1. Cu2BeSiO4 (Pc): r2SCAN ΔHf -1.92 eV atom⁻¹
2. FeRu5B12 (P-62m): PBEsol (remark: the magnetic order is undecided) magnetic moment per atom 0.01 μ_B/atom